Computed values

LDA predicts that a neutral native Ba interstitial (Ba$_{i}$) in cubic barium disilicide (24-atom cell, Si-rich) (remark: doubtful: it includes the strain energy of another functional's geometry) has a defect formation energy of 3.6 eV.

r2SCAN gives a neutral H interstitial in Ca2MnNi4As3 (P-4m2) (30-atom cell, from the pure elements) (remark: not the ground state) a defect formation energy of -0.3 eV.

PBEsol predicts that a neutral native Ca interstitial (Ca$_{i}$) in Ca2 Co1 Pt3 Si4 (P-4m2) (30-atom cell, from the pure elements) has a defect formation energy of 3.0 eV.

r2SCAN gives a neutral V vacancy (next to 4 V and 4 W) in V3W (Fm-3m) (32-atom cell, W-rich) a defect formation energy of 3.1 eV.

LDA predicts that a neutral Hf-on-V antisite in Hf2VS4Se2 (P-3m1) (36-atom cell, from the pure elements) (remark: doubtful: it includes the strain energy of another functional's geometry) has a defect formation energy of -2.2 eV.

SevenNet-l3i5 (machine-learned potential) gives a neutral Zn vacancy defect (Vac$_{Zn}$) in Hg1 Mg2 Te4 Zn1 (P3m1) (32-atom cell, from the pure elements) a defect formation energy of 1.5 eV.

PET-OMAD-S (machine-learned potential) gives neutral Pd on the Mg site (Pd$_{Mg}$) in Cu1 Mg1 Pd2 (P4/mmm) (32-atom cell, from the pure elements) (remark: doubtful: it relaxed to a cell whose proportions differ from the given one's by over 8%) a defect formation energy of 1.6 eV.

r²SCAN+SOC predicts that a neutral Y vacancy defect (Vac$_{Y}$) (next to 3 Si and 3 Te) in Sb1 Si2 Te3 Y6 (P-1) (36-atom cell, from the pure elements) (remark: doubtful: it includes the strain energy of another functional's geometry) has a defect formation energy of 4.4 eV.

r²SCAN+D3(BJ) predicts that neutral Mg on the Zn site (Mg$_{Zn}$) (site 1 of 2) in Mg1 O6 Sn3 Zn2 (Cm) (24-atom cell, from the pure elements) has a defect formation energy of -2.3 eV.

HSE06 predicts that a neutral Mg vacancy defect (Vac$_{Mg}$) (9-fold site) in Mg8 Pd2 Sn3 (Cmmm) (26-atom cell, from the pure elements) (remark: doubtful: it includes the strain energy of another functional's geometry) has a defect formation energy of 0.7 eV.

HSE06 gives a neutral interstitial B atom (B$_{i}$) in Co7 Ge1 Pt1 Si3 (Pm) (24-atom cell, from the pure elements) (remark: doubtful: it includes the strain energy of another functional's geometry) a defect formation energy of 1.9 eV.

BEEF-vdW gives a neutral O vacancy defect (Vac$_{O}$) (site 4 of 7) in O7 Ta2 Th1 (P-1) (40-atom cell, from the pure elements) (remark: doubtful: it includes the strain energy of another functional's geometry) a defect formation energy of 5.6 eV.

r²SCAN+rVV10 gives a neutral interstitial H atom (H$_{i}$) in 2H-tin disulfide (P-3m1) (27-atom cell, S-rich) (remark: doubtful: it includes the strain energy of another functional's geometry) a defect formation energy of 1.0 eV.

r2SCAN predicts that a neutral Rb vacancy defect (Vac$_{Rb}$) in Cs1 I2 K2 O1 Rb1 (I4mm) (35-atom cell, from the pure elements) has a defect formation energy of 2.2 eV.

PBEsol gives a neutral P-on-Ga antisite (site 6 of 8) in Ga4PAs3 (P3m1) (48-atom cell, from the pure elements) a defect formation energy of 2.3 eV.

HSE06 predicts that a neutral Ga vacancy defect (Vac$_{Ga}$) (site 4 of 6) in Al1 Ga6 In1 P8 (P1) (32-atom cell, from the pure elements) (remark: doubtful: it includes the strain energy of another functional's geometry) has a defect formation energy of 3.2 eV.

OFR2 gives neutral Zr on the Hf site (Zr$_{Hf}$) in Hf1 N2 Sn2 Zr3 (P3m1) (32-atom cell, from the pure elements) (remark: doubtful: it includes the strain energy of another functional's geometry) a defect formation energy of -0.2 eV.

PBEsol gives a neutral Hg vacancy defect (Vac$_{Hg}$) in Ag2 Ge1 Hg1 S2 Te2 (Fmm2) (32-atom cell, from the pure elements) a defect formation energy of 0.6 eV.

PBEsol gives a neutral interstitial H atom (H$_{i}$) in Ge3 Ir4 La2 Zn1 (P-4m2) (30-atom cell, from the pure elements) (remark: doubtful: this method may have relaxed the cell to another structure than the given one) a defect formation energy of -0.1 eV.

PET-OMat-S (machine-learned potential) gives neutral Si on the Ir site (Si$_{Ir}$) in Co3 Ir1 Si2 (Pmc2$_{1}$) (24-atom cell, from the pure elements) a defect formation energy of 0.7 eV.

PBEsol gives a neutral Sr-on-Ga antisite in SrPt3Ga2 (P6/mmm) (36-atom cell, from the pure elements) a defect formation energy of 2.8 eV.

rev-vdW-DF2 predicts that a neutral Zr vacancy defect (Vac$_{Zr}$) in Al3 Cu2 Pt1 Zr3 (P31m) (27-atom cell, from the pure elements) (remark: doubtful: it includes the strain energy of another functional's geometry) has a defect formation energy of 3.6 eV.

rVV10 predicts that a neutral S vacancy (next to 3 Mn) in TaMn2S6 (C2/m) (27-atom cell, from the pure elements) has a defect formation energy of 1.6 eV.

PBEsol gives a neutral C vacancy defect (Vac$_{C}$) (next to 4 Nb and 2 Ta) in C4 Nb2 Ta1 Ti1 (P4/mmm) (32-atom cell, from the pure elements) (remark: doubtful) a defect formation energy of 0.2 eV.